Computed values

| Compound | Symmetry | Case | Functional | Remark | Result |
|---|---|---|---|---|---|
| K2MgGeS4 | I-42m, No. 121 | - | B1WC | - | computed bandgap energy 4.09 eV |
| LiCuZnHfS4 | P222 | +2% uniaxial strain along [010] | HLE16 | - | hole effective mass mh* harmonically averaged over directions 2.728 m_0 |
| LuGe | Cmcm | - | PET-MAD-S 1.6 (machine-learned potential) | - | shear modulus (VRH average) 55.08 GPa; aggregate Young's modulus Y (VRH) 137.2 GPa; Voigt-Reuss-Hill Poisson ratio ν_VRH 0.245; longitudinal wave velocity of the polycrystalline aggregate 4.064 km s⁻¹; transverse wave speed cT in a polycrystalline solid 2.361 km s⁻¹; Debye characteristic temperature from elastic data 283.6 K |
| KHgN3O6 | R3, No. 146 | - | DFT-LDA | doubtful: it includes the strain energy of another functional's geometry | E_form -0.90 eV atom⁻¹ |